First-principles data

## Pt<sub>5</sub>ScSi in P4/mmm
PET-MAD-S 1.6 (machine-learned potential) results
polycrystalline shear modulus in the Voigt-Reuss-Hill approximation: 79.06 GPa
Hill Young's modulus E<sub>H</sub>: 207.6 GPa
elastic stiffness coefficient c<sub>11</sub>: 281.5 GPa
elastic stiffness coefficient c<sub>12</sub>: 156.9 GPa
elastic stiffness coefficient c<sub>13</sub>: 123.5 GPa
elastic stiffness coefficient c<sub>33</sub>: 296.1 GPa

## InHg<sub>2</sub>AgSe<sub>4</sub> in I-42m
DFT (PBEsol) results
polycrystalline shear modulus in the Voigt-Reuss-Hill approximation: 14.33 GPa
Hill Young's modulus E<sub>H</sub>: 39.42 GPa
elastic stiffness coefficient c<sub>11</sub>: 63.61 GPa
elastic stiffness coefficient c<sub>12</sub>: 47.69 GPa
elastic stiffness coefficient c<sub>13</sub>: 47.48 GPa
elastic stiffness coefficient c<sub>33</sub>: 62.69 GPa

## Au<sub>3</sub>Na<sub>2</sub>KSb<sub>2</sub> in R-3m
PET-OMAD-S (machine-learned potential) results
polycrystalline shear modulus in the Voigt-Reuss-Hill approximation: 14.45 GPa
Hill Young's modulus E<sub>H</sub>: 37.30 GPa
elastic stiffness coefficient c<sub>11</sub>: 49.53 GPa
elastic stiffness coefficient c<sub>12</sub>: 23.65 GPa
elastic stiffness coefficient c<sub>13</sub>: 20.07 GPa
elastic stiffness coefficient c<sub>33</sub>: 42.68 GPa

## AlRhWNb in P4mm
PET-MAD-S 1.6 (machine-learned potential) results
polycrystalline shear modulus in the Voigt-Reuss-Hill approximation: 62.90 GPa
Hill Young's modulus E<sub>H</sub>: 170.4 GPa
elastic stiffness coefficient c<sub>11</sub>: 249.4 GPa
elastic stiffness coefficient c<sub>12</sub>: 190.7 GPa
elastic stiffness coefficient c<sub>13</sub>: 149.1 GPa
elastic stiffness coefficient c<sub>33</sub>: 277.4 GPa

## InAg<sub>5</sub> in C2/m
PET-OMat-S (machine-learned potential) results
polycrystalline shear modulus in the Voigt-Reuss-Hill approximation: 19.00 GPa
Hill Young's modulus E<sub>H</sub>: 52.84 GPa
ν<sub>H</sub>: 0.391
longitudinal acoustic velocity (polycrystalline average): 3.299 km s⁻¹
transverse elastic wave velocity in the polycrystal: 1.396 km s⁻¹
elastic Debye temperature θ<sub>D</sub>: 177.4 K

## Al<sub>4</sub>Cu<sub>2</sub>Ag in Cmmm
PET-OMat-S (machine-learned potential) results
polycrystalline shear modulus in the Voigt-Reuss-Hill approximation: 27.68 GPa
Hill Young's modulus E<sub>H</sub>: 75.58 GPa
ν<sub>H</sub>: 0.365
longitudinal acoustic velocity (polycrystalline average): 5.004 km s⁻¹
transverse elastic wave velocity in the polycrystal: 2.304 km s⁻¹
elastic Debye temperature θ<sub>D</sub>: 309.3 K

## AlHg<sub>2</sub>CuSe<sub>4</sub> in I-42m
PET-OMat-S (machine-learned potential) results
polycrystalline shear modulus in the Voigt-Reuss-Hill approximation: 19.41 GPa
Hill Young's modulus E<sub>H</sub>: 51.64 GPa
elastic stiffness coefficient c<sub>11</sub>: 65.43 GPa
elastic stiffness coefficient c<sub>12</sub>: 41.11 GPa
elastic stiffness coefficient c<sub>13</sub>: 43.71 GPa
elastic stiffness coefficient c<sub>33</sub>: 68.59 GPa

## WZrB<sub>4</sub> in Immm
PET-OMat-S (machine-learned potential) results
polycrystalline shear modulus in the Voigt-Reuss-Hill approximation: 179.4 GPa
Hill Young's modulus E<sub>H</sub>: 436.0 GPa
ν<sub>H</sub>: 0.216
longitudinal acoustic velocity (polycrystalline average): 7.292 km s⁻¹
transverse elastic wave velocity in the polycrystal: 4.391 km s⁻¹
elastic Debye temperature θ<sub>D</sub>: 683.3 K

## ScPO<sub>4</sub> (scandium phosphate) in P2<sub>1</sub>/c
PET-MAD-S 1.6+D3(BJ) (machine-learned potential) results
polycrystalline shear modulus in the Voigt-Reuss-Hill approximation: 137.8 GPa
Hill Young's modulus E<sub>H</sub>: 341.5 GPa
ν<sub>H</sub>: 0.239
longitudinal acoustic velocity (polycrystalline average): 9.752 km s⁻¹
transverse elastic wave velocity in the polycrystal: 5.708 km s⁻¹
elastic Debye temperature θ<sub>D</sub>: 900.6 K

## Zn<sub>3</sub>MgSTe<sub>3</sub> in Amm2
PET-OMat-S (machine-learned potential) results
polycrystalline shear modulus in the Voigt-Reuss-Hill approximation: 17.90 GPa
Hill Young's modulus E<sub>H</sub>: 47.03 GPa
ν<sub>H</sub>: 0.314
longitudinal acoustic velocity (polycrystalline average): 3.765 km s⁻¹
transverse elastic wave velocity in the polycrystal: 1.962 km s⁻¹
elastic Debye temperature θ<sub>D</sub>: 214.3 K

## Zn<sub>2</sub>MgSe<sub>3</sub> in I-4m2
PET-OMat-S (machine-learned potential) results
polycrystalline shear modulus in the Voigt-Reuss-Hill approximation: 22.89 GPa
Hill Young's modulus E<sub>H</sub>: 59.83 GPa
elastic stiffness coefficient c<sub>11</sub>: 89.02 GPa
elastic stiffness coefficient c<sub>12</sub>: 23.70 GPa
elastic stiffness coefficient c<sub>13</sub>: 41.90 GPa
elastic stiffness coefficient c<sub>33</sub>: 72.25 GPa

## Ga<sub>5</sub>N<sub>4</sub>P in Imm2
GFN1-xTB (tight binding) results
polycrystalline shear modulus in the Voigt-Reuss-Hill approximation: 47.08 GPa
Hill Young's modulus E<sub>H</sub>: 119.2 GPa
ν<sub>H</sub>: 0.266
hardness (Vickers, empirical estimate): 7.109 GPa
longitudinal acoustic velocity (polycrystalline average): 5.480 km s⁻¹
transverse elastic wave velocity in the polycrystal: 3.096 km s⁻¹

## NiGaSb in R-3m
PET-OMat-S (machine-learned potential) results
polycrystalline shear modulus in the Voigt-Reuss-Hill approximation: 21.57 GPa
Hill Young's modulus E<sub>H</sub>: 59.86 GPa
elastic stiffness coefficient c<sub>11</sub>: 123.7 GPa
elastic stiffness coefficient c<sub>12</sub>: 75.96 GPa
elastic stiffness coefficient c<sub>13</sub>: 76.12 GPa
elastic stiffness coefficient c<sub>33</sub>: 99.45 GPa

## Ti<sub>2</sub>ZrS<sub>5</sub>Se in Cm
rVV10 results
polycrystalline shear modulus in the Voigt-Reuss-Hill approximation: 23.00 GPa
Hill Young's modulus E<sub>H</sub>: 57.57 GPa
ν<sub>H</sub>: 0.252

## Sn<sub>2</sub>PbBaF<sub>8</sub> in Imm2
SevenNet-0 (machine-learned potential) results
polycrystalline shear modulus in the Voigt-Reuss-Hill approximation: 15.36 GPa
Hill Young's modulus E<sub>H</sub>: 40.47 GPa
frequency of the highest optical mode at Γ in the computed cell: 347.4 cm-1
enthalpy of mixing ΔH<sub>mix</sub> from the Amm2 end members BaSnF<sub>4</sub> and PbSnF<sub>4</sub>: 3.526 meV per atom
ν<sub>H</sub>: 0.317
longitudinal acoustic velocity (polycrystalline average): 3.284 km s⁻¹

## AlCoVLi in F-43m
DFT (PBEsol) results
polycrystalline shear modulus in the Voigt-Reuss-Hill approximation: 97.10 GPa
Hill Young's modulus E<sub>H</sub>: 240.0 GPa
elastic stiffness coefficient c<sub>11</sub>: 258.0 GPa
elastic stiffness coefficient c<sub>12</sub>: 98.04 GPa
elastic stiffness coefficient c<sub>44</sub>: 110.5 GPa

## TlLi<sub>2</sub>PO<sub>4</sub> in I-42m
MACE-MPA-0 (machine-learned potential) results
polycrystalline shear modulus in the Voigt-Reuss-Hill approximation: 11.48 GPa
Hill Young's modulus E<sub>H</sub>: 32.14 GPa
elastic stiffness coefficient c<sub>11</sub>: 79.80 GPa
elastic stiffness coefficient c<sub>12</sub>: 59.39 GPa
elastic stiffness coefficient c<sub>13</sub>: 32.74 GPa
elastic stiffness coefficient c<sub>33</sub>: 77.22 GPa

## Ba3SrO3 in R3m
DFT (PBEsol) results
polycrystalline shear modulus in the Voigt-Reuss-Hill approximation: 10.89 GPa
Hill Young's modulus E<sub>H</sub>: 29.74 GPa
frequency of the highest optical mode at Γ in the computed cell: 343.6 cm-1
enthalpy of mixing ΔH<sub>mix</sub> from the P-43m end members Ba<sub>4</sub>O<sub>3</sub> and Sr<sub>4</sub>O<sub>3</sub>: 5.214 meV per atom
ν<sub>H</sub>: 0.365
longitudinal acoustic velocity (polycrystalline average): 3.407 km s⁻¹

## SiO<sub>2</sub> (silica) in C222<sub>1</sub>
DFT (r2SCAN) results
polycrystalline shear modulus in the Voigt-Reuss-Hill approximation: 27.67 GPa
Hill Young's modulus E<sub>H</sub>: 56.90 GPa
ν<sub>H</sub>: 0.028
longitudinal acoustic velocity (polycrystalline average): 5.061 km s⁻¹
transverse elastic wave velocity in the polycrystal: 3.526 km s⁻¹
measured: SiO2 (amorphous): Poisson's ratio = 0.17 (glass), transverse speed of sound = 3.76 km/s; SiO2 (amorphous, fused silica): Young's modulus = 72 GPa (298 K), longitudinal speed of sound = 6000 m/s (298 K, approximate typical value); SiO2 (amorphous, vitreous): shear modulus = 31 GPa (298 K)

## Nb<sub>3</sub>VC<sub>2</sub>N<sub>2</sub> in P3m1
SevenNet-0 (machine-learned potential) results
polycrystalline shear modulus in the Voigt-Reuss-Hill approximation: 106.9 GPa
Hill Young's modulus E<sub>H</sub>: 284.7 GPa
elastic stiffness coefficient c<sub>11</sub>: 421.4 GPa
elastic stiffness coefficient c<sub>12</sub>: 186.8 GPa
elastic stiffness coefficient c<sub>13</sub>: 180.6 GPa
elastic stiffness coefficient c<sub>33</sub>: 630.3 GPa

## HgCd<sub>3</sub>MgS<sub>5</sub> in R3m
PET-OMat-S+D3(BJ) (machine-learned potential) results
polycrystalline shear modulus in the Voigt-Reuss-Hill approximation: 16.21 GPa
Hill Young's modulus E<sub>H</sub>: 44.43 GPa
elastic stiffness coefficient c<sub>11</sub>: 84.40 GPa
elastic stiffness coefficient c<sub>12</sub>: 45.85 GPa
elastic stiffness coefficient c<sub>13</sub>: 41.12 GPa
elastic stiffness coefficient c<sub>33</sub>: 89.24 GPa

## La4YLiS8 in I-4
MACE-MPA-0 (machine-learned potential) results
polycrystalline shear modulus in the Voigt-Reuss-Hill approximation: 29.53 GPa
Hill Young's modulus E<sub>H</sub>: 76.87 GPa
elastic stiffness coefficient c<sub>11</sub>: 122.2 GPa
elastic stiffness coefficient c<sub>12</sub>: 30.58 GPa
elastic stiffness coefficient c<sub>13</sub>: 39.44 GPa
elastic stiffness coefficient c<sub>33</sub>: 118.5 GPa

## ZrSi<sub>2</sub>O<sub>6</sub> in P-31m
rigid-ion Morse (force field) results
polycrystalline shear modulus in the Voigt-Reuss-Hill approximation: 145.0 GPa
Hill Young's modulus E<sub>H</sub>: 371.4 GPa
elastic stiffness coefficient c<sub>11</sub>: 509.8 GPa
elastic stiffness coefficient c<sub>12</sub>: 198.8 GPa
elastic stiffness coefficient c<sub>13</sub>: 174.8 GPa
elastic stiffness coefficient c<sub>33</sub>: 439.5 GPa

## Fe2Co2NiPt3 in Fmmm
PET-OMat-S (machine-learned potential) results
polycrystalline shear modulus in the Voigt-Reuss-Hill approximation: 99.90 GPa
Hill Young's modulus E<sub>H</sub>: 249.4 GPa
frequency of the highest optical mode at Γ in the computed cell: 252.0 cm-1
enthalpy of mixing ΔH<sub>mix</sub> from the P4/mmm end members FeCoNi<sub>2</sub> and FeCoPt<sub>2</sub>: 1.020 meV per atom
ν<sub>H</sub>: 0.248
longitudinal acoustic velocity (polycrystalline average): 4.647 km s⁻¹

## NbTi<sub>2</sub>HfN<sub>4</sub> in P3m1
MACE-MPA-0 (machine-learned potential) results
polycrystalline shear modulus in the Voigt-Reuss-Hill approximation: 168.5 GPa
Hill Young's modulus E<sub>H</sub>: 420.3 GPa
elastic stiffness coefficient c<sub>11</sub>: 562.0 GPa
elastic stiffness coefficient c<sub>12</sub>: 173.1 GPa
elastic stiffness coefficient c<sub>13</sub>: 143.2 GPa
elastic stiffness coefficient c<sub>33</sub>: 467.4 GPa

## VAlGe in P4/nmm
SevenNet-l3i5 (machine-learned potential) results
polycrystalline shear modulus in the Voigt-Reuss-Hill approximation: 37.11 GPa
Hill Young's modulus E<sub>H</sub>: 102.4 GPa
elastic stiffness coefficient c<sub>11</sub>: 169.1 GPa
elastic stiffness coefficient c<sub>12</sub>: 119.9 GPa
elastic stiffness coefficient c<sub>13</sub>: 110.5 GPa
elastic stiffness coefficient c<sub>33</sub>: 288.4 GPa

## HfTaCSb in P-6m2
PET-OMat-S (machine-learned potential) results
polycrystalline shear modulus in the Voigt-Reuss-Hill approximation: 74.76 GPa
Hill Young's modulus E<sub>H</sub>: 193.6 GPa
elastic stiffness coefficient c<sub>11</sub>: 233.4 GPa
elastic stiffness coefficient c<sub>12</sub>: 102.4 GPa
elastic stiffness coefficient c<sub>13</sub>: 123.4 GPa
elastic stiffness coefficient c<sub>33</sub>: 253.3 GPa

## MgTeO<sub>4</sub> in I-4
DFT (PBEsol) results
polycrystalline shear modulus in the Voigt-Reuss-Hill approximation: 5.49 GPa
Hill Young's modulus E<sub>H</sub>: 13.95 GPa
elastic stiffness coefficient c<sub>11</sub>: 24.64 GPa
elastic stiffness coefficient c<sub>12</sub>: -0.94 GPa
elastic stiffness coefficient c<sub>13</sub>: 7.94 GPa

## Ru<sub>5</sub>NiNb<sub>4</sub>Ti<sub>2</sub> in I4/mmm
PET-OMat-S (machine-learned potential) results
polycrystalline shear modulus in the Voigt-Reuss-Hill approximation: 58.96 GPa
Hill Young's modulus E<sub>H</sub>: 161.7 GPa
frequency of the highest optical mode at Γ in the computed cell: 288.5 cm-1
ν<sub>H</sub>: 0.371
longitudinal acoustic velocity (polycrystalline average): 5.571 km s⁻¹
transverse elastic wave velocity in the polycrystal: 2.520 km s⁻¹

## Ag2CdGeS2Te2 in C2
DFT (PBEsol) results
polycrystalline shear modulus in the Voigt-Reuss-Hill approximation: 15.20 GPa
Hill Young's modulus E<sub>H</sub>: 41.40 GPa
frequency of the highest optical mode at Γ in the computed cell: 343.3 cm-1
ν<sub>H</sub>: 0.362
longitudinal acoustic velocity (polycrystalline average): 3.507 km s⁻¹
transverse elastic wave velocity in the polycrystal: 1.633 km s⁻¹

## LaSeO<sub>3</sub>Cl in P2<sub>1</sub>/m
SevenNet-l3i5+D3(BJ) (machine-learned potential) results
polycrystalline shear modulus in the Voigt-Reuss-Hill approximation: 11.94 GPa
Hill Young's modulus E<sub>H</sub>: 31.88 GPa
ν<sub>H</sub>: 0.335
longitudinal acoustic velocity (polycrystalline average): 3.664 km s⁻¹
transverse elastic wave velocity in the polycrystal: 1.825 km s⁻¹
elastic Debye temperature θ<sub>D</sub>: 213.6 K

## NiGaSn in F-43m
PET-OMAD-S (machine-learned potential) results
polycrystalline shear modulus in the Voigt-Reuss-Hill approximation: 41.80 GPa
Hill Young's modulus E<sub>H</sub>: 110.3 GPa
elastic stiffness coefficient c<sub>11</sub>: 158.8 GPa
elastic stiffness coefficient c<sub>12</sub>: 72.83 GPa
elastic stiffness coefficient c<sub>44</sub>: 41.03 GPa
ν<sub>H</sub>: 0.319